Sc3O4Br in Cmcm / HSE06, on the structure from r²SCAN / high-frequency dielectric constant (HSE06): 4.11